formula & system & functional & remark & quadrupolar coupling C_Q(²H) [MHz] & asymmetry parameter η of the electric field gradient tensor \\
\hline
amorphous In-Ga-Zn oxide (In:Ga:Zn = 3:2:1) & H atom (of a hydroxyl; nearest O at 1.021 and 1.60 Å; its O has Ga at 2.05 Å (which has 5 O), In at 2.25 Å (3 O), In at 2.28 Å (6 O)) at interstitial H (charge -1; as a hydroxyl; nearest metals Ga at 2.3 Å, Ga at 2.5 Å, In at 2.6 Å, In at 3.1 Å and In at 3.2 Å) & r2SCAN meta-GGA & such values missed their lab check, which had only other elements; a learned potential made the glass; metals trap two of the electrons, and in HSE06 such forms are almost never as stable as charge +1; includes a lasting rearrangement of the glass & 0.158 & 0.09 \\
amorphous In-Zn oxide (In:Zn = 1:1) & H atom (neighbours Zn at 1.61 Å (which has 3 O), In at 2.04 Å (6 O); nearest O at 2.47 and 2.65 Å) at interstitial H (charge -1; as H on metal; nearest metals Zn at 1.6 Å, In at 2.0 Å, In at 2.7 Å, Zn at 2.7 Å and Zn at 2.8 Å) & r2SCAN meta-GGA & such values missed their lab check, which had only other elements; a learned potential made the glass; usually not the lowest form at this charge; includes a lasting rearrangement of the glass & 0.067 & 0.21 \\
a-InGaO (In:Ga = 1:5) & H atom (neighbours Ga at 1.82 Å (which has 4 O), Ga at 1.84 Å (2 O); nearest O at 2.50 and 2.68 Å) at an O vacancy holding one H (charge -1; as H on metal; the missing O was bonded to 3 Ga; nearest metals Ga at 1.9 Å, Ga at 2.1 Å, Ga at 2.2 Å, Ga at 3.2 Å and Ga at 3.3 Å) & LAK on r²SCAN geometries & such values missed their lab check, which had only other elements; a learned potential made the glass; metals trap two of the electrons, and in HSE06 such forms are almost never as stable as charge +1 & 0.043 & 0.44 \\
amorphous mixed oxide of indium, gallium and zinc in the atomic proportions 2:1:1 & H atom (of a hydroxyl; nearest O at 0.981 and 2.10 Å; its O has Zn at 2.04 Å (which has 4 O), In at 2.19 Å (5 O), In at 2.48 Å (6 O)) at interstitial H (charge -1; as a hydroxyl; nearest metals Zn at 2.6 Å, In at 2.7 Å, In at 3.0 Å, In at 3.1 Å and In at 3.1 Å) & LAK on r²SCAN geometries & such values missed their lab check, which had only other elements; a learned potential made the glass; metals trap two of the electrons, and in HSE06 such forms are almost never as stable as charge +1; includes a lasting rearrangement of the glass & 0.249 & 0.06 \\
a-GaZnO (Ga:Zn = 2:1) & H atom (of a hydroxyl; nearest O at 0.994 and 1.66 Å; its O has Ga at 1.86 Å (which has 5 O), Ga at 1.93 Å (5 O)) at interstitial H (charge -1; as a hydroxyl; nearest metals Ga at 2.4 Å, Ga at 2.4 Å, Ga at 2.7 Å, Zn at 2.8 Å and Ga at 3.1 Å) & LAK on r²SCAN geometries & such values missed their lab check, which had only other elements; a learned potential made the glass; metals trap two of the electrons; includes a lasting rearrangement of the glass & 0.201 & 0.11 \\
amorphous mixed oxide of indium, gallium and zinc in the atomic proportions 3:1:2 & H atom (neighbours In at 1.70 Å (which has 4 O), Zn at 1.81 Å (5 O), In at 2.41 Å (4 O); nearest O at 2.17 and 2.50 Å) at an O vacancy with one H 2.3 Å away (charge -1; as H on metal; the missing O was bonded to 3 In and 1 Ga; the metals nearest to the vacant site are Ga at 1.8 Å, In at 2.1 Å, In at 2.3 Å, In at 2.7 Å and Zn at 3.0 Å) & r2SCAN meta-GGA & such values missed their lab check, which had only other elements; a learned potential made the glass; the structure isn't a minimum in HSE06; it may ionize in a larger cell; metals trap two of the electrons, and in HSE06 such forms are almost never as stable as charge +1 & 0.083 & 0.28 \\
amorphous mixed oxide of indium, gallium and zinc in the atomic proportions 10:1:1 & H atom (neighbours In at 1.90 Å (which has 5 O), In at 2.00 Å (3 O); nearest O at 2.58 and 2.67 Å) at an O vacancy with one H 2.1 Å away (charge -1; as H on metal; the missing O was bonded to 3 In and 1 Zn; the metals nearest to the vacant site are In at 1.6 Å, In at 1.8 Å, Zn at 2.4 Å, In at 2.8 Å and In at 3.5 Å) & HSE06 on r²SCAN geometries & such values missed their lab check, which had only other elements; a learned potential made the glass; it may ionize in a larger cell; metals trap two of the electrons, and in HSE06 such forms are almost never as stable as charge +1 & 0.057 & 0.15 \\
a-InZnO (In:Zn = 5:1) & H atom (neighbours In at 1.83 Å (which has 4 O); nearest O at 2.65 and 2.69 Å) at two interstitial H from a split H2 (charge 0; as one H on metal and a hydroxyl; the metals nearest to either H are In at 1.8 Å, Zn at 2.3 Å, Zn at 2.4 Å, In at 2.8 Å and In at 2.8 Å) & r2SCAN meta-GGA & such values missed their lab check, which had only other elements; a learned potential made the glass & 0.044 & 0.10 \\
amorphous mixed oxide of indium, gallium and zinc in the atomic proportions 3:1:1 & H atom (of a hydroxyl; nearest O at 0.992 and 1.64 Å; its O has Zn at 2.00 Å (which has 4 O), In at 2.24 Å (5 O), In at 2.52 Å (5 O)) at an O vacancy holding two H (charge +2; as one H on metal and a hydroxyl; the missing O was bonded to 3 In and 1 Zn; nearest metals In at 2.1 Å, In at 2.2 Å, Zn at 2.7 Å, In at 2.7 Å and Zn at 2.9 Å) & HSE06 on r²SCAN geometries & such values missed their lab check, which had only other elements; a learned potential made the glass & 0.210 & 0.01 \\
amorphous In-Zn oxide (In:Zn = 2:1) & H atom (neighbours In at 1.80 Å (which has 4 O), In at 1.87 Å (5 O); nearest O at 2.81 and 2.88 Å) at an O vacancy holding one H (charge +1; as H on metal; the missing O was bonded to 3 In; nearest metals In at 1.7 Å, In at 2.0 Å, In at 3.3 Å, Zn at 3.5 Å and In at 3.6 Å) & HSE06 on r²SCAN geometries & such values missed their lab check, which had only other elements; a learned potential made the glass; includes a lasting rearrangement of the glass & 0.086 & 0.11 \\
amorphous In-Ga-Zn oxide (In:Ga:Zn = 1:3:6) & H atom (of a hydroxyl; nearest O at 1.005 and 2.85 Å; its O has Ga at 1.89 Å (which has 4 O), Zn at 2.14 Å (5 O), In at 2.27 Å (5 O); H at 1.286 Å) at two interstitial H from a split H2 (charge 0; as one H on metal and a hydroxyl; the metals nearest to either H are Zn at 1.7 Å, Zn at 1.8 Å, Ga at 2.3 Å, Zn at 2.5 Å and In at 2.7 Å) & LAK on r²SCAN geometries & such values missed their lab check, which had only other elements; a learned potential made the glass & 0.192 & 0.06 \\
amorphous InGaZnO$_4$ with a low mass density of 5.24 g cm⁻³ & H atom (neighbours Ga at 1.53 Å (which has 3 O); nearest O at 2.36 and 2.53 Å) at an O vacancy with one H 3.9 Å away (charge -1; as H on metal; the missing O was bonded to 2 In and 1 Ga; the metals nearest to the vacant site are In at 1.6 Å, In at 2.0 Å, In at 2.9 Å, In at 3.5 Å and Ga at 3.5 Å) & r2SCAN meta-GGA & such values missed their lab check, which had only other elements; a learned potential made the glass; metals trap two of the electrons, and in HSE06 such forms are almost never as stable as charge +1 & 0.086 & 0.09 \\